Compound	System	Theory	Remark	Result
acidic hydrolysis of Si(SiH3)3–F (a cluster model for Si after halogen-based etching) at its Si–F bond by H3O⁺ in water	4 further explicit waters, etchant at 1 mol/L, associative path	PBE0-D3(BJ)/SMD//B3LYP-D4	this method missed its lab check; the change with temperature is unreliable; rough, as its top isn't a saddle; probably too high, as the hydronium must stay beside the bond	log10 of the Eyring rate per bond in s⁻¹ (80 °C, 1 mol/L of etchant) 0.2; log10 of the Eyring rate per bond in s⁻¹ (160 °C, 1 mol/L of etchant) 1.2
H-covered Ge(001)-2×1	reaction H* + H* → H2(g) (recombinative desorption) at facing atoms of two dimer rows (Ge-H and Sn-H), 2.56 nm² cell	rev-vdW-DF2//r²SCAN+rVV10	not checked against measurements	reaction energy (to the separated products) 1.13 eV; reaction energy (to the adsorbed products, before desorption) 1.06 eV; desorption energy of the gaseous product 0.07 eV
Ge(111), with one H on each top Ge atom	etch step (*Ge)2GeF2 + HF(g) + HF(g) → (*Ge)GeF3 + *GeH + HF(g) (HF breaking the Ge-Ge back bond, with a second HF as the proton's relay; once the site has reacted with 1 HF), 1.25 nm² cell	HSE06-D3(BJ)//r²SCAN+rVV10	not checked against measurements	co-adsorption energy of both molecules before reaction (negative if bound) -0.86 eV; reaction energy (from the separated reactants to the separated products) 0.05 eV; reaction energy (from the separated reactants to the adsorbed products, before desorption) -0.25 eV; desorption energy of the gaseous product 0.30 eV
bare Rh(111)	ordered monolayer of the phosphonic acid C11H23O3P (R-PO(OH)2 → RPO3H* + ½ H2, R = undec-10-enyl), 4.02 molecules per nm², 1 per cell	optB88-vdW on rev-vdW-DF2 geometries	not checked against measurements	reaction energy per molecule (from the uncoated surface and the gas, negative if favourable) -2.79 eV